First-principles data

PBEsol+U+SOC run on GdAlH6 (R-3m) finished: net magnetic moment μ = 0.87 μ_B/atom
GGA-PBEsol run on Sr2Cu3O5 (Immm), -0.75% biaxial strain in the (001) plane finished: DOS near EF (about ±0.2 eV) = 0.491 states/eV per atom, half-trace of the in-plane stress tensor (compression negative) = -1.540 GPa
DFT-LDA run on HfSn4S4Se6 (P3m1), -1% biaxial strain in the (0001) plane finished: E_strain = 2.258 meV/atom, half-trace of the in-plane stress tensor (compression negative) = -1.451 GPa
PET-OMat-S (machine-learned potential) run on VMnAl2 (P4/mmm) finished: shear modulus (VRH average) = 77.13 GPa, isotropic Young's modulus in the Voigt–Reuss–Hill (VRH) scheme = 195.5 GPa, C11 = 298.1 GPa, C12 = 23.94 GPa, C13 = 108.5 GPa, C33 = 184.7 GPa
GGA-PBEsol run on FePd6Ni2 (Fmmm), +2.4% biaxial strain in the (001) plane, other dimensions held finished: mean nearest-neighbour distance = 2.603 Å, shortest center-to-vertex distance in the Pd coordination polyhedron = 2.600 Å, first-shell Pd bond distance (max.) = 2.863 Å
HSE03 run on Ti4PdPtNi2Si4 (Pm) finished: theoretical minimum direct band gap = 0.965 eV
DFT-LDA run on InGa5P6 (Pmm2), +0.75% shear strain between [100] and [010] (remark: doubtful) finished: effective mass of electrons = 0.09 m_0
DFT-LDA run on CsVCl3 (P63/mmc) finished: net magnetic moment μ = 0.48 μ_B/atom
r²SCAN+rVV10 run on Fe2B3 (Cmcm) finished: volume per atom = 7.7 Å^3/atom
WC run on Sc5SnS4 (I4/m), on the lattice of Sc5SnSe4 finished: theoretical E_gap = 0.00 eV
HSE run on cobalt diselenide (CoSe2) (C2/m) finished: theoretical E_gap = 0.00 eV; vs expt.: CoSe2 (pyrite, Pa-3): band gap 0 eV (a metal, no gap)
HLE17 run on Cd3GeS3Te (Amm2) finished: effective mass of electrons = 0.46 m_0
PET-MAD-S 1.6+D3(BJ) (machine-learned potential) run on Zr2PtS4Se2 (Cm) finished: shear modulus (VRH average) = 21.43 GPa, isotropic Young's modulus in the Voigt–Reuss–Hill (VRH) scheme = 53.88 GPa, isotropic Poisson ratio (VRH) = 0.257
WC run on Si2CN4 (Aea2) finished: effective mass of electrons = 0.94 m_0
HSE run on IrPtGe2Si2 (R-3m) finished: theoretical E_gap = 0.00 eV
r²SCAN+D3(BJ) run on Zr2TiVS8 (P-3m1), at 1 GPa finished: volumetric strain = -2.607 %